Cu2HfNb (R3m) by r²SCAN -> calculated band gap 0.00 eV
Ga3Si2Ti (Pmm2) by r²SCAN -> net moment 0.00 μB per atom
CoTiW2S6 (P63/mcm) by r2SCAN+rVV10 -> volume 16.3 Å³ per atom
MgMnB4 (P6/mmm) by r²SCAN -> shear modulus 131 GPa, Young's modulus 310 GPa
Rh5V3 (Amm2) by r²SCAN -> density 10.28 g/cm³, cohesive energy 5.57 eV/atom, states at Fermi level 0.602 per eV per atom
GaP3Y2 (I4/mmm) by r2SCAN+rVV10 -> net moment 0.00 μB per atom
Ge3Mg5Sr (P6_3/mmc) by r²SCAN -> density 3.07 g/cm³, energy above competing phases 269 meV/atom, cohesive energy 2.62 eV/atom, states at Fermi level 0.36 per eV per atom
O6Sr3TiY (R-3c) by HSE06 -> calculated band gap 2.21 eV
Gd2O4Sn (C2/c) by r2SCAN+rVV10 -> volume 16.0 Å³ per atom
CuO4S (C2/c) by r2SCAN+U -> energy of formation -1.33 eV per atom [expt.: CuO4S (chalcocyanite, Pnma): formation enthalpy = -771.4 kJ/mol (298.15 K)]
Mg5Ru8Sb3 (Pm-3m), spin polarization neglected by r2SCAN+rVV10 -> energy of formation -0.11 eV per atom
Mg2O3Zn (Immm) by AFQMC on cohesion (with the RPA's size correction) -> cohesive energy by AFQMC 4.69 eV per atom, share of the cohesive energy that comes from correlation 33 %
C15 YFe2 (Fd-3m) by r²SCAN -> largest atomic moment 2.58 μB, magnetisation 0.86 T, size of the spin polarisation at Fermi level 75 %, lead of parallel spins over the best other order 81 meV per magnetic atom [expt.: ordered moment = 1.77 μB (cubic, for Fe, from net magnetization and neutron Y moment), saturation moment per atom = 0.97 μB]
B3NO6 (P1) by r²SCAN -> bulk modulus 13 GPa
O3TiZr (Ibca) by r2SCAN+U -> volume 12.5 Å³ per atom
Co8Fe7Sn (R-3m) by r2SCAN+DMFT at 600 K with a fixed double counting -> magnetic ions' share of the states at the poorer edge of the gap by DMFT, taken as 0 if there is no gap or a wide band sets it 0.00 %, mean lasting moment of the Fe atoms by DMFT 2.48 μB
FeLi2S5Y2 (Cm) by r²SCAN -> calculated least direct gap 0.53 eV
As2LaTi (Pbcm) by r2SCAN+rVV10 (remark: the magnetic order is undecided) -> largest atomic moment 0.22 μB, magnetisation 0.00 T, size of the spin polarisation at Fermi level 0.00 %, lead of parallel spins over the best other order -1 meV per magnetic atom
BaBiIn2Sb (Pnma) by G0W0@HSE06 with spin-orbit coupling -> inversion energy by G0W0 (negative if inverted) 0.34 eV, margin of the class by G0W0 0.34 eV, lasting inversion energy by G0W0 0.34 eV
BMnRh (112) surface (Pnma) by r²SCAN -> surface energy 1.93 J/m²
FeGe3Mn3 (C2/m) by r²SCAN -> volume 14.9 Å³ per atom
ordered Ta0.5Nb0.5Ir3 (P4/mmm) by r²SCAN -> energy of formation -0.72 eV per atom
NiO4Sr3 (I-43m) by r2SCAN+U -> density 5.30 g/cm³, energy above competing phases 151 meV/atom
InIrO5Ti (Cc) by r2SCAN+U -> volume 11.6 Å³ per atom
Mg4O9W2 (C2/c) by r2SCAN+U -> bulk modulus 158 GPa
ZnSnP2 (Pna21) by r²SCAN -> shear modulus 43 GPa, Young's modulus 108 GPa
Sc4In2O9 (P-3c1) by r²SCAN -> energy of formation -3.14 eV per atom
MnSi2 (C2/m) by r²SCAN -> bulk modulus 205 GPa
O3PdZr (P2_1/m) by r²SCAN -> density 5.75 g/cm³, energy above competing phases 347 meV/atom, cohesive energy 5.79 eV/atom
LuZrO3F (R3m) by r²SCAN -> volume 11.6 Å³ per atom
Co2Rh (Pnma) by PBEsol -> largest atomic moment 1.83 μB, magnetisation 1.36 T, size of the spin polarisation at Fermi level 23 %, lead of parallel spins over the best other order 78 meV per magnetic atom
Na4Li5Cu5SiTe9 (C2221), (100) surface by r²SCAN -> surface energy 0.22 J/m²